scalar-relativistic MP2 gives an isolated neutral Mn–Mo atom pair (different orbitals for different spins, lowest state found) (remark: unlike r2SCAN's) a net unpaired electron count at an internuclear distance of 0.5 Å of 3. scalar-relativistic r2SCAN predicts that an isolated neutral W–Bi atom pair (different orbitals for different spins, lowest state found) has a net unpaired electron count at an internuclear distance of 1.8 Å of 3 and a net unpaired electron count at an internuclear distance of 2 Å of 3. scalar-relativistic r2SCAN predicts that an isolated neutral Mg–Sb atom pair (different orbitals for different spins, lowest state found) has a net unpaired electron count at an internuclear distance of 1.2 Å of 1, a net unpaired electron count at an internuclear distance of 1.3 Å of 1, a net unpaired electron count at an internuclear distance of 1.4 Å of 1, a net unpaired electron count at an internuclear distance of 1.5 Å of 1, a net unpaired electron count at an internuclear distance of 1.6 Å of 1 and a net unpaired electron count at an internuclear distance of 1.8 Å of 1. scalar-relativistic r2SCAN predicts that an isolated pair of neutral P and Rb atoms (lowest electronic state found, spin-unrestricted) has a net unpaired electron count at an internuclear distance of 0.2 Å of 2, a net unpaired electron count at an internuclear distance of 0.25 Å of 2, a net unpaired electron count at an internuclear distance of 0.3 Å of 2, a net unpaired electron count at an internuclear distance of 0.35 Å of 2, a net unpaired electron count at an internuclear distance of 0.4 Å of 2 and a net unpaired electron count at an internuclear distance of 0.45 Å of 2. scalar-relativistic r2SCAN predicts that an isolated neutral Si–Rb atom pair (different orbitals for different spins, lowest state found) has a net unpaired electron count at an internuclear distance of 0.2 Å of 1, a net unpaired electron count at an internuclear distance of 0.25 Å of 3, a net unpaired electron count at an internuclear distance of 0.3 Å of 3, a net unpaired electron count at an internuclear distance of 0.35 Å of 3, a net unpaired electron count at an internuclear distance of 0.4 Å of 3 and a net unpaired electron count at an internuclear distance of 0.45 Å of 3. scalar-relativistic PBE0 predicts that an isolated neutral Sc–Rb atom pair (different orbitals for different spins, lowest state found) (remark: unlike r2SCAN's) has a net unpaired electron count at an internuclear distance of 0.9 Å of 2, a net unpaired electron count at an internuclear distance of 1.1 Å of 4 and a net unpaired electron count at an internuclear distance of 1.2 Å of 2. scalar-relativistic MP2 predicts that an isolated neutral In–Lu atom pair (different orbitals for different spins, lowest state found) (remark: unlike r2SCAN's) has a net unpaired electron count at an internuclear distance of 1.4 Å of 2. scalar-relativistic CCSD(T) gives an isolated neutral S–Y atom pair (different orbitals for different spins, lowest state found) (remark: unlike r2SCAN's) a net unpaired electron count at an internuclear distance of 1.3 Å of 1. scalar-relativistic LDA predicts that an isolated neutral V–Ba atom pair (different orbitals for different spins, lowest state found) (remark: unlike r2SCAN's) has a net unpaired electron count at an internuclear distance of 1.8 Å of 3. scalar-relativistic r2SCAN predicts that an isolated pair of neutral H and Ni atoms (lowest electronic state found, spin-unrestricted) has a net unpaired electron count at an internuclear distance of 0.6 Å of 1, a net unpaired electron count at an internuclear distance of 0.7 Å of 1, a net unpaired electron count at an internuclear distance of 0.8 Å of 1, a net unpaired electron count at an internuclear distance of 0.9 Å of 1, a net unpaired electron count at an internuclear distance of 1 Å of 1 and a net unpaired electron count at an internuclear distance of 1.1 Å of 1. scalar-relativistic r2SCAN predicts that an isolated neutral Ne–Ge atom pair (different orbitals for different spins, lowest state found) has a net unpaired electron count at an internuclear distance of 0.45 Å of 2, a net unpaired electron count at an internuclear distance of 0.5 Å of 2, a net unpaired electron count at an internuclear distance of 0.6 Å of 0.00, a net unpaired electron count at an internuclear distance of 0.7 Å of 2, a net unpaired electron count at an internuclear distance of 0.8 Å of 2 and a net unpaired electron count at an internuclear distance of 0.9 Å of 2. scalar-relativistic r2SCAN predicts that an isolated neutral Sc–Mn atom pair (different orbitals for different spins, lowest state found) (remark: spin-contaminated, so the true ground state's may differ) has a net unpaired electron count at an internuclear distance of 1.8 Å of 2 and a net unpaired electron count at an internuclear distance of 2 Å of 2.